First-principles data

compound	case	functional	remark	polar cation–anion offset (out of plane, cation plane no. 2) [angstrom]	polar cation–anion offset (out of plane, cation plane no. 3) [angstrom]	polar cation–anion offset (out of plane, cation plane no. 4) [angstrom]	polar cation–anion offset (out of plane, cation plane no. 5) [angstrom]	polar cation–anion offset (out of plane, cation plane no. 6) [angstrom]	polar cation–anion offset (out of plane, cation plane no. 7) [angstrom]
ferroelectric Pca2_1 Hf0.5Zr0.5O2(001) film sandwiched between Mo(110) electrodes under short-circuit conditions	film 8 cation planes thick, ordered alloying, bcc Mo at the film's in-plane lattice constant, sharp monodomain, cubic fluorite reference for P, P oriented bottom to top, one O interstitial between cation planes 2 and 3 (bottom-up count), one per 79 Å², neutral supercell, planes counted from the interface at the tail of the polarization	r²SCAN+rVV10	not checked against measurements	0.27	0.27	0.29	0.29	0.29	0.29